Computed values

Q: What does RPBE//rev-vdW-DF2 give for the reaction 4 Al(CH3CH(CH2)CH3)3(g) + 9/2 [Cu(Me-amd)]2(g) → Cu9Al4(s) + 9 HMe-amd(g) + 12 CH3C(CH2)CH3(g) + 3/2 H2(g) (HMe-amd: N,N'-dimethylacetamidine, Me-amd: N,N'-dimethylacetamidinate) (remark: this method missed its lab check, putting depositions too far uphill)?
A: The electronic energy change of the reaction, ΔE is -3.44 eV, the reaction Gibbs energy at 200 °C with all gaseous species at partial pressures of 1 bar is -15.60 eV, the reaction Gibbs energy at 300 °C with all gaseous species at partial pressures of 1 bar is -17.94 eV and the reaction Gibbs energy at 400 °C with all gaseous species at partial pressures of 1 bar is -20.27 eV.

Task: estimate the r2SCAN on r2SCAN+rVV10 geometries result for intact adsorbed NH3 on Si$_{0.5}$Ge$_{0.5}$(100)-(2×1) slab whose dimer atoms each carry one Cl (at a coverage of 0.82/nm²) (remark: one random arrangement of the alloy).
Answer: adsorbate-induced VL shift vs. the surface before adsorption -0.34 eV

Q: What does ωB97X-V give for the transition state of the gas-phase ligand exchange RuOF4 + Al(C2H5)3 → RuO(C2H5)F3 + Al(C2H5)2F (singlet path)?
A: The length of the breaking Ru–F bond is 1.93 Å, the Mayer bond order of the scissile ruthenium–fluorine bond is 0.56, the length of the breaking Al–C bond is 2.03 Å, the Mayer bond order of the scissile aluminum–carbon bond is 0.86, the forming Ru–C bond length is 3.07 Å and the MBO(Ru···C) for the bond being formed is 0.18.

Q: What does optB86b-vdW on r2SCAN geometries give for Mn impurity in Si$_{2}$Ti (Cmcm, #63) (rich limits from the elemental reference phases or the onset of spontaneous vacancy formation, neglecting secondary compound phases) (remark: the same calculation in r2SCAN missed its lab check; this route is in doubt)?
A: The Q (V_Ti mechanism, equilibrium, Ti-rich, from the most stable site) is 9.26 eV and the equilibrium activation energy for diffusion by the Ti vacancy mechanism, relative to its most stable site (Si-rich limit) is 5.32 eV.

Q: What does r2SCAN on HSE06 geometries give for a Re-for-Ga substitution (ReGa) in GaInO$_{4}$Zn (P2/m, #10) (Ga and Zn ordered in rows, charge +1, spin 3/2, about C1 symmetry, nucleus: O with 1 Re at 1.93 Å and 2 Zn at 1.98 to 2.07 Å, 1.93 Å from the atom with the most spin)?
A: The ¹⁷O quadrupolar coupling constant C$_{Q}$ is -4.46 MHz and the N↑ − N↓ in the atom's Voronoi cell is 0.157 electrons.

Task: estimate the HISS result for Au on Al's site in wurtzite AlN (P63mc) (net spin 2 μB at charge 0 and 1 μB at charge -1) (remark: this method missed its lab check).
Answer: (-1/0) level relative to the valence band maximum 2.36 eV and (-1/0) level's depth below the conduction band minimum 4.26 eV

Q: What does harmonic transition-state theory on optB88-vdW//rev-vdW-DF2 give for the reaction AlH3(N(CH3)3)* → AlH2(N(CH3)3)* + H* on Al/Rh-terminated RhAl(110) precovered with 3.0 PF3 per nm² (supercell area of 1.01 nm²) (remark: the same calculation in rev-vdW-DF2 missed its lab check on clean surfaces' barriers; may be too fast, as any rise to the separated fragments isn't counted)?
A: The log₁₀ of the forward rate constant k$_{f}$ (s⁻¹) at 200 °C is 12.7, the log₁₀ of the forward rate constant k$_{f}$ (s⁻¹) at 300 °C is 12.7, the log₁₀ of the forward rate constant k$_{f}$ (s⁻¹) at 400 °C is 12.8 and the log10(reaction probability per collision from the gas) at 300 °C, site blocking by the layer ignored is 0.0.

Task: estimate the HSE06 result for an O atom (bonded to 3 Si at 1.83 to 1.85 Å; 4.0 Å from the defect's centre; 1.3 Å into the 4H-SiC from the interface) at interstitial C (charge +2; 1.6 Å into the amorphous SiO2 from the interface) in a stack of SiO$_{2}$ on (1-100) 4H-SiC (remark: one small model of the interface; includes a wider rearrangement of the stack; atoms move off their sites).
Answer: IAO-derived net atomic charge q(O) in the ground state -0.78 e

Task: estimate the HISS result for N on O's site with added H near the interface of amorphous Al2O3 on amorphous In3GaZn2O8 (2.4 Å into the amorphous In3GaZn2O8 from interface 1) (remark: one site in one model; a metastable level in HSE06; the glass itself may hold the carrier; the passivant doesn't stay bonded at the defect; includes a wider rearrangement of the stack; its depth differs with its charge; the same calculation in HSE06 missed its lab check).
Answer: (+5/+4) charge transition level above the VBM of amorphous In$_{3}$GaZn$_{2}$O$_{8}$ 2.61 eV

Q: What does ωB97M-V//r2SCAN+rVV10 with a CCSD(T) cluster correction give for the etch step (*O)3Si(OH) + HF(g) + H2O(g) → (*O)3SiF + H2O(g) + H2O(g) (HF replacing OH, with H2O as the proton's relay) on hydroxylated (101) surface of α-cristobalite SiO$_{2}$ with 4.9 single silanol groups nm⁻² (1.63 nm² supercell) (remark: not checked against measurements)?
A: The E$_{coads}$ of both molecules before reaction (negative if bound) is -1.20 eV, the E$_{rxn}$, isolated reactants to isolated products is -0.23 eV, the reaction energy from the separated reactants to the adsorbed products, before desorption is -1.38 eV and the total desorption energy of both gaseous products is 1.15 eV.

Task: estimate the RPBE on r2SCAN+rVV10 geometries result for a PbTiO$_{3}$(001) slab in the tetragonal P4mm phase between two O-terminated IrO$_{2}$(110) contacts held at equal potential (11 cation planes thick, ending in TiO2, rutile IrO2 strained to fit the film, abrupt single-domain model) (remark: the same calculation in HSE06 missed its lab check; an electrode reconstructed; a band edge is near the Fermi level in r2SCAN+rVV10, so carriers may spill into the film).
Answer: conduction-band offset from the electrode Fermi level (P away from the interface) 1.50 eV, E$_{C}$ − E$_{F}$ at the interface that the polarisation points towards 1.03 eV, hole SBH at the interface on the tail side of the polarization vector 0.24 eV and E$_{F}$ − E$_{V}$ at the interface that the polarisation points towards 0.71 eV

Q: What does r2SCAN on r2SCAN+rVV10 geometries give for one HF molecule in amorphous GeSe2 (at one cell's lowest site, centred 3.03 Å from the nearest atom of the undisturbed glass, closest contact H to Se 2.18 Å) (remark: not checked against measurements; a learned potential made the glass)?
A: The E$_{sol}$ (vs. free gas, < 0 if bound) is -0.43 eV.

Q: What does transition-state theory on r2SCAN+rVV10 give for the etch step (*Ge)2(*GeH)Ge(SH) + H2O(g) + H2O(g) → (*Ge)(*GeH)Ge(OH)(SH) + *GeH + H2O(g) (H2O breaking the Ge-Ge back bond, with a second H2O as the proton's relay) on Ge(100)-(2×1) with one SH and one H on each dimer, all SH on the same side of the dimer row (initial geometry of the site Ge: Ge–S 2.26 Å, Ge–Ge 2.45, 2.46 and 2.50 Å, 1.28 nm² in-plane cell) (remark: this method missed its lab check on barriers)?
A: The log10 of the first-order rate constant in s⁻¹ for reaction of the adsorbed reactant at 25 °C is -20.9, the log10 of the first-order rate constant in s⁻¹ for reaction of the adsorbed reactant at 250 °C is -7.1 and the log10 of the first-order rate constant in s⁻¹ for reaction of the adsorbed reactant at 600 °C is 0.2.

Task: estimate the r2SCAN+rVV10 on rescaled rev-vdW-DF2 geometries result for subsurface interstitial N under the Al-terminated NiAl(100) surface (1.5 N atoms/nm², most stable site 2.15 to 4.3 Å deep) (remark: the same calculation in rev-vdW-DF2 missed its lab check on pure metals).
Answer: energy difference ΔE with respect to N at the surface adsorption site 3.01 eV

Q: What does r2SCAN with semicore states give for an amorphous mixed oxide of indium, gallium and zinc in the atomic proportions 1:2:1 (free of defects) (remark: such values missed their lab check; a learned potential made the glass)?
A: The ¹⁷O ⟨abs(C_Q)⟩ (mean over 8 quenched cells) is 4.13 MHz, the mean ¹⁷O QCC magnitude (C_Q, lowest of 8 quenched configurations) is 3.94 MHz, the highest per-sample mean magnitude of the ¹⁷O nuclear quadrupole coupling constant C_Q across 8 quenched samples is 4.36 MHz, the 1σ of the mean absolute ¹⁷O C_Q over 8 quenched samples is 0.16 MHz, the average absolute ⁶⁷Zn quadrupole coupling constant C_Q over 8 quenched models is 23.4 MHz and the lowest average absolute ⁶⁷Zn quadrupole coupling constant C_Q of 8 quenched models is 18.4 MHz.

Task: estimate the BEEF-vdW on rescaled rev-vdW-DF2 geometries result for indiffusion of atomic nitrogen at the aluminum/ruthenium-terminated RuAl(110) surface (most weakly bound atom of a 5.3 atoms/nm² N adlayer (4 per cell), the rest remaining adsorbed, from its most stable subsurface site within 2.15 Å of the surface to its most stable site at a depth of 2.15–4.3 Å) (remark: not checked against measurements; not the effective barrier, as the route passes a lower minimum that would trap the atom).
Answer: saddle-point energy relative to the initial site, ZPE not included 1.89 eV